DFT results

Within r²SCAN, Li5Ce5Si4N12 [P-4b2] is found to have an energy above the convex hull of 11 meV/atom, a cohesive energy (E_coh) of 5.37 eV/atom and a density of 5.08 g cm⁻³.

Within r²SCAN, La4AuAl3 [P4/mmm] is found to have a product of resistivity and electron mean free path along the least favourable axis of 23.5 ×10⁻¹⁶ Ω m².

Cs2RaNb2O7 [C2/m] was studied in r²SCAN, where its Cs 5p orbital occupancy per atom equals 5.9, its Cs 5p-band center vs. VBM (occupied states) equals -7.02 eV, its Nb 4d orbital occupancy per atom equals 2.6, its Nb 4d-band center vs. VBM (occupied states) equals -3.21 eV, its O 2p orbital occupancy per atom equals 5.0 and its O 2p-band center vs. VBM (occupied states) equals -1.91 eV.

Ru-99 Moessbauer spectrometry of Ta2MnRu3 [P4/mmm] was studied in r²SCAN, where its average Mössbauer isomer shift (IS) referenced to ruthenium metal equals -0.10 mm/s.

Within r²SCAN, Na3AuIn2 [Fd-3m] is found to have an elastic constant C11 of 48.6 GPa, an elastic constant C12 of 20.1 GPa and an elastic constant C44 of 14.7 GPa.

BiInO3 [C2/c] was studied in r2SCAN shifted to the HSE06 gap, where its nb(589 nm) equals 2.22, its principal refractive index at 589 nm (axis inclined 28° to c) equals 2.27 and its refractive index at 589 nm for light polarized at 47° to a equals 2.29.

La2YAs3 [P-3m1] was studied in r2SCAN+rVV10, where its σ_abs/V for a small spherical nanoparticle in water at λ = 400–700 nm equals 11 μm²/μm³ and its σ_abs/V for a small spherical nanoparticle in water at λ = 700–1350 nm equals 4.4 μm²/μm³.

TaVCo [Amm2] was studied in r²SCAN, where its elastic constant C44 equals 74.2 GPa, its elastic constant C55 equals 77.1 GPa and its elastic constant C66 equals 85.3 GPa.

W6Mo [R-3] was studied in r²SCAN, where its interband contribution to ε2 at 0.5 eV equals 22, its interband contribution to ε2 at 0.75 eV equals 28, its interband contribution to ε2 at 1 eV equals 21, its interband contribution to ε2 at 1.25 eV equals 17, its interband contribution to ε2 at 1.5 eV equals 19 and its interband contribution to ε2 at 2 eV equals 26.

Ti3Ru2Zn [P4/mmm] was studied in r²SCAN, where its NN Ti–Ru separation equals 2.64 Å and its NN Ti–Zn separation equals 2.70 Å.

V2Rh3Pt3 [P-6m2] was studied in r²SCAN, where its product of resistivity and electron mean free path along the least favourable axis equals 12.9 ×10⁻¹⁶ Ω m² and its transport spin polarization equals 14 %.

Sc5Sb2As2 [Cmce] was studied in r²SCAN, where its NN Sc–As separation equals 2.74 Å and its NN Sc–Sb separation equals 2.87 Å.